PET-OMat-S (machine-learned potential) gives the Pt_Zn^{0} defect in AlZn2PdPt2Ti3 [Amm2, no. 38] (27-atom cell, from the pure elements) a defect formation enthalpy ΔHf of -0.81 eV.